As₃Cs₈I₄Mg₄Sb [P1] by LDA → density 4.111 g/cm³, mean distance to the nearest neighbour 3.050 Å, lattice constant a 9.046 Å, lattice constant b 9.189 Å, lattice constant c 10.47 Å, mean distance from As to its 2 nearest neighbours 2.518 Å
MnTe [P-3m1], neutral Te interstitial, 36-atom cell by PBEsol → largest shift of a host atom 2.309 Å
Co₂NiSi₆(1 0 0) [Immm], 7.5-Å-thick slab by PBEsol → surface energy 1.87 J/m2
wurtzite GaN [P63mc], (10-10) surface, 5.5 Å film by vdW-DF-cx → surface energy 1.80 J/m2